First-principles data

| compound | symmetry | functional | remark | formation energy [eV atom⁻¹] | lab value |
|---|---|---|---|---|---|
| tetragonal ordered NaAl0.5Ga0.5Se2 | I-4 | MS2 | doubtful: it includes the strain energy of another functional's geometry | -1.02 | - |
| orthorhombic RuPdZnGa | Pmmm | PET-OMAD-S (machine-learned potential) | - | -0.43 | - |
| trigonal BaLaCd2Zn2 | P-3m1 | PET-OMAD-S (machine-learned potential) | - | -0.29 | - |
| orthorhombic niobium digermanide | Fddd | GGA-PBEsol | - | -0.41 | NbGe2 (P6222): formation enthalpy -20.8 kcal/mol (298 K) |
| tetragonal ScZn2Ge | P4/mmm | SCAN+rVV10 | - | -0.48 | - |
| monoclinic Sr2CaPbS4 | P2/m | rev-vdW-DF2 | doubtful: it includes the strain energy of another functional's geometry | -1.91 | - |
| monoclinic ordered In0.25Al0.75Sb | Cm | PET-OMat-S (machine-learned potential) | - | -0.13 | - |
| rhombohedral Ta2PtCu3 | R-3m | r²SCAN | - | -0.08 | - |